Ti8Al2C3N3 (P3m1) by PET-OMat-S (machine-learned potential) → C44 127.8 GPa, ν_VRH 0.209
Co4 Cu1 Pt5 (P4/mmm, tetragonal) by MACE-MPA-0 (machine-learned potential) → C44 121.8 GPa, ν_VRH 0.306
Fe3 Ge2 Pb1 (P6/mmm, hexagonal) by PET-OMat-S (machine-learned potential) → C44 56.52 GPa, highest Γ-point phonon frequency of the simulation cell 276.9 1/cm, ν_VRH 0.265, longitudinal sound velocity v_l (polycrystalline) 4.625 km/s, transverse elastic wave velocity in the polycrystal 2.617 km/s, Debye temperature derived from elastic moduli 344.9 K
Au1 Cl6 Cs2 Cu1 (I4/mmm, tetragonal) by MACE-MPA-0 (machine-learned potential) → C44 3.98 GPa, ν_VRH 0.290, longitudinal sound velocity v_l (polycrystalline) 2.360 km/s, transverse elastic wave velocity in the polycrystal 1.283 km/s, Debye temperature derived from elastic moduli 136.4 K